DFT results

vacant O site near the boundary between non-crystalline SiO2 and non-crystalline InGaZnO4, 6.3 Å into the amorphous InGaZnO4 from interface 2, at a site bonded to 2 In + 2 Zn by HSE06 (remark: one site in one model; shallow levels aren't counted; a lower structure may be missing) => charge state stable throughout the band gap of amorphous InGaZnO4 2 e